Simulation summary

GGA-PBEsol run on Hf₃Zr₃ZnBi₂ [P31m], P-on-Bi substitution (PBi), 1 in every 12 substituted finished: density of states within about 0.4 eV of the Fermi level = 0.630 states/eV per atom
r²SCAN run on Ba3Ir4In4 [I-42m], neutral N interstitial, 33-atom cell finished: density of states within about 0.4 eV of the Fermi level = 0.616 states/eV per atom
WC run on Nb₂W₂MoC₅ [P3m1], neutral W vacancy (VW) (site 1 of 2), 40-atom simulation cell finished: density of states within about 0.4 eV of the Fermi level = 0.450 states/eV per atom
r²SCAN run on SrLaPt₂P₂ [P3̄m1], neutral La vacancy (VLa), 24-atom simulation cell finished: density of states within about 0.4 eV of the Fermi level = 0.573 states/eV per atom
HSE12 run on Ca₂PtAu [Amm2], La-on-Ca substitution (LaCa) (next to 4 Au and 3 Pt), 1 in every 12 substituted finished: density of states within about 0.4 eV of the Fermi level = 0.310 states/eV per atom
LDA+U run on Sc₃Ti₅N₈ [R3̄m] finished: density of states within about 0.4 eV of the Fermi level = 0.336 states/eV per atom
r²SCAN run on Y₅Ge₃ [P6₃/mcm], Ca-on-Y substitution (CaY) (8-fold site), 1 in every 20 substituted finished: density of states within about 0.4 eV of the Fermi level = 0.496 states/eV per atom
v2-sregTM run on V₂RhPt [Cmmm], neutral antisite vanadium on the Rh sublattice, 32-atom simulation cell finished: density of states within about 0.4 eV of the Fermi level = 0.953 states/eV per atom
r2SCAN+rVV10 run on SrCr₂As₂ [I4/mmm], neutral Cr self-interstitial (Crᵢ), 25-atom simulation cell (remark: not the ground state; doubtful) finished: density of states within about 0.4 eV of the Fermi level = 0.578 states/eV per atom, spin polarisation near the Fermi level = -1.86 %, net spin moment of the cell = 26.57 μB, largest spin moment on one atom = 2.916 μB
GGA-PBEsol run on Si₈CGe₇ [Pm] finished: density of states within about 0.4 eV of the Fermi level = 0.092 states/eV per atom
HSE run on TiTaCo2Al4 [Pmm2], neutral Co-on-Ta antisite, 32-atom cell finished: density of states within about 0.4 eV of the Fermi level = 0.325 states/eV per atom
r2SCAN+SOC run on Au₄In₄Sn₃Sb [P1] finished: density of states within about 0.4 eV of the Fermi level = 0.364 states/eV per atom
HSE run on V₃Al [P4/mmm], Ta-on-vanadium substitution (Ta_V) (9-fold site), x_Ta = 8.33% finished: density of states within about 0.4 eV of the Fermi level = 0.519 states/eV per atom
HSEsol run on Ti₃VC₂ [P6₃/mmc] (remark: doubtful: the cells may differ in a second way, such as a distortion that only some of them made, so their differences needn't come from the stated change) finished: density of states within about 0.4 eV of the Fermi level = 0.506 states/eV per atom
r²SCAN run on Hf₃Sb [P1], Sn-on-Sb substitution (SnSb), 1 in every 8 substituted finished: density of states within about 0.4 eV of the Fermi level = 0.627 states/eV per atom
HSE run on Nb₃WV₂C₆ [Pm], neutral C vacancy (Vac_C) (site 6 of 6), 24-atom simulation cell finished: density of states within about 0.4 eV of the Fermi level = 0.356 states/eV per atom
MS0 run on hcp Fe, substitutional Ni (NiFe), 1 in every 36 substituted finished: density of states within about 0.4 eV of the Fermi level = 0.828 states/eV per atom, spin polarisation near the Fermi level = -60.16 %, net spin moment of the cell = 95.44 μB, largest spin moment on one atom = 2.732 μB
r2SCAN+rVV10 run on HfNbV2O8 [Cm], Ta substituting for V (6-fold site), 1 in 6 finished: density of states within about 0.4 eV of the Fermi level = 0.084 states/eV per atom, spin polarisation near the Fermi level = 98.14 %, net spin moment of the cell = 9 μB, largest spin moment on one atom = 1.658 μB
HISS run on Nb₁₂MoAl₃ [Pmmm] finished: density of states within about 0.4 eV of the Fermi level = 0.742 states/eV per atom
GGA-PBEsol run on Y2Rh3Cu [R-3m], Au substituting for Cu, 25% Au finished: density of states within about 0.4 eV of the Fermi level = 0.747 states/eV per atom
r²SCAN run on SnGe₅ [C222₁], B-on-Ge substitution (BGe) (site 2 of 4), 1 in every 20 substituted finished: density of states within about 0.4 eV of the Fermi level = 0.156 states/eV per atom
DFT-LDA run on L12 TiAl₃, Cd-on-Ti substitution (CdTi), 1 in every 8 substituted finished: density of states within about 0.4 eV of the Fermi level = 0.526 states/eV per atom
GGA-PBEsol run on InSb-IV [Cmcm], Mo substituting for In (site 1 of 2), 1 in 12 finished: density of states within about 0.4 eV of the Fermi level = 0.439 states/eV per atom, spin polarisation near the Fermi level = 2.10 %, net spin moment of the cell = 2.073 μB, largest spin moment on one atom = 1.767 μB
r²SCAN run on Mg2RhCoSb2 [C2/c], Ir substituting for Rh, 1 in 4 finished: density of states within about 0.4 eV of the Fermi level = 0.419 states/eV per atom, spin polarisation near the Fermi level = 5.18 %, net spin moment of the cell = 4.571 μB, largest spin moment on one atom = 1.181 μB